| formula | space group | system | method | remark | result |
|---|---|---|---|---|---|
| amorphous In-Ga-O with In:Ga = 2:1 | - | O atom (bonded to 3 In and 1 Ga at 1.93 to 2.36 Å), defect-free, melt-quenched sample 5 | LAK on r2SCAN geometries | such values missed their lab check; a learned potential made the glass | C_Q (e²qQ/h) of ¹⁷O -3.08 MHz |
| wurtzite GaN | P63mc | Fe on Ga's site next to interstitial N, charge -1, spin 3/2, about Cs symmetry, nucleus: Ga with 5 N at 1.92 to 2.03 Å, 3.17 Å from the atom with the most spin | r2SCAN on HSE06 geometries | the isotropic part lacks core polarization; in a test radical the isotropic part was over 25% off the all-electron value | ⁶⁹Ga isotropic hyperfine coupling 8.61 MHz; axial hyperfine coupling constant b of ⁶⁹Ga (with A∥ = a + 2b) 0.90 MHz |
| layered hexagonal GaN co-doped with 4.17 cat% Zn and 4.17 cat% Sn, held flat | - | σ = 0, single SQS configuration, Ga₄₄Zn₂Sn₂N₄₈ | DFT (r2SCAN) | not checked against measurements | relative energy (wurtzite phase = 0) 467.5 meV per formula unit |
| N diffusion along the coincidence interface of Mo(001) with TiN(001) | - | matched at 8:9 surface cells, rotated by 45°, TiN strained by -0.7% and -0.7% | DFT (PBEsol) | the same calculation in r2SCAN missed its lab check; an idealized interface | segregation energy from the Mo lattice interior, most stable bulk site as reference (negative = stable segregation) -1.86 eV |
| H-terminated Ge(110) (one H per surface Ge atom) | - | etch step (*Ge)(*GeH)Ge(OH)2 + H2O(g) → (*Ge)Ge(OH)3 + *GeH2 (H2O breaking the Ge-Ge chain bond; once the site has reacted with 1 H2O), 1.36 nm² surface cell | RPBE//r2SCAN+rVV10 | not checked against measurements | reactant adsorption energy (negative if bound) -0.18 eV; E(product) − E(separated reactants) 1.11 eV |
| wurtzite ZnO | P63mc | Li on Zn's site next to Mg on Zn's site, charge 0, spin 1/2, about Cs symmetry, nucleus: Mg with 4 O at 1.93 to 1.97 Å, part of the defect, 3.28 Å from the atom with the most spin | r2SCAN on HSE06 geometries | - | CQ(²⁵Mg) -3.43 MHz; integrated spin magnetization in the atom's Voronoi volume 0.000 electrons |
| hafnium disilicide (HfSi₂) | Cmcm | isolated [001] wire in vacuum, 0.58 nm in diameter,, 6-atom Hf₂Si₄ repeat unit | RPBE on rescaled r2SCAN geometries | not checked against measurements | energy per atom relative to the bulk crystal at 0 K 1.029 eV/atom; excess energy per unit nominal surface area at 0 K 1.46 J m-2 |
| the aqueous cleavage of the Si-O bond of Si(OSiH3)(OH)2-OSiH3 (a cluster model of SiO2) by HF2⁻ | - | no further explicit waters, etchant at 1 mol/L, associative path | ωB97M-V/SMD//B3LYP-D4 | this method missed its lab check; with so few waters the barrier may be far off | gas-phase ΔEel part of the activation Gibbs energy at 25 °C 27.2 kJ/mol; solvation contribution to the Gibbs free energy of activation (implicit solvent, 25 °C) -3.7 kJ/mol; ZPE correction to the activation free energy at 25 °C 5.2 kJ/mol; thermal contribution to the activation enthalpy (excluding zero-point energy) at 25 °C -3.9 kJ/mol; entropic contribution (−TΔS‡) to the Gibbs free energy of activation at 25 °C 11.9 kJ/mol |
| product complex of the gas-phase protolysis RuOF4 + (CH3)3CNH2 → RuO((CH3)3CNH)F3 + HF | - | in the singlet electronic state | PBE0-D3(BJ)//ωB97X-D3(BJ) | not checked against measurements | enthalpy relative to the separated reactants at 298 K -145.8 kJ/mol |
| Ni on Si's site near the interface of pseudomorphic Si0.75Ge0.25 on Si(001) | - | Si side of interface 1, 1.9 Å in, site bound to 4 Si | hybrid DFT (HSE06) | one site in one model | total spin moment in charge state -1 1 μ_B; shortest bond length of the Ni atom, to Si, charge state -1 2.222 Å; net atomic charge on the Ni atom from IAO population analysis, charge state -1 0.47 e; largest Hirshfeld-projected spin on any one atom, an Ni atom, charge state -1 0.59 μ_B |
| CH₃N* → CH₂N* + H*, Al/Cu-terminated θ-CuAl₂(101) | - | - | rev-vdW-DF2 | not checked against measurements | energy of reaction with all species adsorbed separately 0.56 eV |
| CH₄ on clean Cu(110) | - | coverage 0.93 × 10¹⁴ cm⁻², molecular state | r2SCAN+rVV10 | - | net Bader charge of the adsorbate -0.01 e; Φ(with adsorbate) − Φ(without adsorbate) -0.26 eV |
| Si-Si bond of the silicon cluster model SiH₃-SiH₃ undergoing oxidation by H₂SO₅ in aqueous solution | - | 3 additional explicit water molecules, 1 M preassociated etchant, single-step oxidation | DLPNO-CCSD(T)/CBS//B3LYP-D4 plus ωB97M-V/SMD solvation | this method missed its lab check; another saddle is lower in this method | log10 of the pseudo-first-order Eyring rate constant per bond in s⁻¹ at 25 °C and 1 mol/L preassociated etchant -10.2 |
| cubic Y2O3 | Ia-3 | Ge on Y's site next to a vacancy of O, charge -1, on the Y site with 6 O at 2.25 to 2.33 Å, atom: O with 1 Ge at 1.91 Å and 3 Y at 2.32 to 2.36 Å, 1.9 Å from the defect | r2SCAN ΔSCF | such values missed their lab check | O 1s core-level binding energy shift from the defect-free crystal 0.18 eV; initial-state contribution to the O 1s core-level shift relative to the perfect crystal 0.43 eV; final-state term of the O 1s CLS (referenced to the defect-free bulk) -0.25 eV |
| a-InGaZnO (In:Ga:Zn = 5:1:6) | - | O atom (bonded to 2 In and 2 Zn; 3.04 Å from the defect) at an O vacancy (charge +2; the missing O was bonded to 4 Zn; nearest metals Zn at 2.5 Å, Zn at 2.6 Å, Zn at 2.6 Å, Zn at 2.9 Å and Zn at 3.0 Å) | DFT (r2SCAN) | such values missed their lab check; a learned potential made the glass | C_Q (e²qQ/h) of ¹⁷O -2.07 MHz; quadrupolar asymmetry 0.72 |
| (0001)-oriented wurtzite Al₀.₆₇Sc₀.₃₃N between short-circuited titanium-terminated TiN(111) electrodes | - | 8 cation planes thick, ordered alloy with zigzag chains of the rarer cation, rock-salt TiN strained to fit the film, abrupt single-domain model, with Ru in place of the metal of the electrode's first plane at its top interface, at the top electrode | LDA on r2SCAN+rVV10 geometries | the same calculation in r2SCAN+rVV10 missed its lab check; the electrode is strained by up to 5.6%; an electrode reconstructed; includes any change in the interface's bonding | ferroelectric modulation of the electron barrier height (polarisation away from minus towards the electrode) -0.06 eV |
| P-doped rutile TiO₂ (4 P on Ti sites and 1 Ti vacancy per 12 formula units) | - | space group C2, lowest-energy configuration sampled, fully relaxed at zero pressure, a ≤ b in the parent rutile frame | DFT (PBEsol) | the same calculation in PBEsol on the r2SCAN+rVV10 structure missed its lab check; the rutile cell is partly reconstructed | clamped-ion permittivity ε∞,a 4.84; clamped-ion permittivity along the b axis 5.04; high-frequency dielectric constant along c 4.78 |
| α-cristobalite SiO₂(101) surface with 4.9 single silanol groups per nm² | - | band of the bend of OH bonded to Hf and Si (one mode per cell) at the reacting site before the step O-HfI3* + H2O → O-HfI2(OH)* + HI (earlier: HfI4 binds at O-H and loses I as HI), cell area 1.6 nm² | DFT (PBEsol) | not checked against measurements; rough, from few k-points | infrared intensity per cell, sum of the two in-plane polarizations 120 km/mol |
| baddeleyite-type hafnia | - | pair made of zirconium incorporated on the hafnium sublattice and copper in an interstitial position (Zr_{Hf}–Cuᵢ), charge 0, spin 1/2, about C1 symmetry, nucleus: O with 3 Hf at 2.10 to 2.29 Å, 1 Cu at 2.19 Å and 1 Zr at 2.24 Å, 2.24 Å from the atom with the most spin | hybrid DFT (HSE06) | this charge is never the stable one | spin-up minus spin-down p occupation in the atom's PAW sphere 0.043 electrons |
| reaction Ru(dmpd)2* → Ru(dmpd)* + dmpd* on Ru(0001) precovered with 1.3 dmpd per nm² | - | 1.59 nm² cell, dmpd: 2,4-dimethylpentadienyl | harmonic transition-state theory on optB88-vdW//rev-vdW-DF2 | the same calculation in rev-vdW-DF2 missed its lab check on clean surfaces' barriers; any barrier to entering the layer is left out; the saddle is mainly another motion than the bond's breaking; may be too fast, as any rise to the separated fragments isn't counted | log10 of the reactive sticking probability at 300 °C, assuming no blocking by the layer -3.3 |
| B-doped silica glass with B/Si = 4/15 (simulated as Si₃₀B₈O₇₂) | - | one H2O molecule, at one cell's bottleneck, in a ring of 6 Si, 2 B and 8 O atoms, centred 2.18 Å from the nearest atom of the undisturbed glass, closest contact H to O 1.62 Å | rev-vdW-DF2 on r2SCAN+rVV10 geometries | not checked against measurements; the glass is a bond-switching model | permeation barrier (highest point on the lowest-barrier path through the glass, relative to the free gas) 0.44 eV; overall diffusion barrier along the optimal minimum-energy path (MEP) through the glass, referenced to the lowest-energy site 0.96 eV |
| zircon-type hafnium orthosilicate | - | cobalt incorporated on the hafnium sublattice (Co_{Hf}), charge +1, spin 3, about C1 symmetry, nucleus: Hf with 8 O at 2.07 to 2.28 Å, 3.87 Å from the atom with the most spin | hybrid DFT (HSE06) | hardly checked against measurements for such a metal; a lower, rearranged state exists; the ground state is unsure; the isotropic part lacks core polarization | isotropic hyperfine coupling constant of ¹⁷⁷Hf -3.09 MHz; ¹⁷⁷Hf anisotropic hyperfine parameter b (A∥ = a + 2b) -0.11 MHz |
| gas-phase insertion MoCp2Cl2 + SiCl2 → Mo(SiCl3)Cp2Cl | - | - | PW6B95-D3(BJ)//ωB97X-D3(BJ) | the same calculation in ωB97M-V missed its lab check on transition metals' reaction enthalpies | 298 K reaction enthalpy -255.1 kJ/mol |
| TiO₂:Mg,Sb (rutile, 2 Mg_Ti + 4 Sb_Ti in 12 f.u.) | - | lowest arrangement found, stress-free, space group Pmmn, the ideal rutile cell's axes a ≤ b | PBEsol on r2SCAN+rVV10 geometries | not checked against measurements | site-averaged aa component of the Mg Born effective charge tensor 2.31 e; mean magnesium dynamical effective charge along the b axis 2.31 e; Born effective charge along c averaged over all Mg ions 2.79 e; site-averaged aa component of the O Born effective charge tensor -2.42 e; mean oxygen dynamical effective charge along the b axis -2.42 e; Born effective charge along c averaged over all O ions -2.58 e |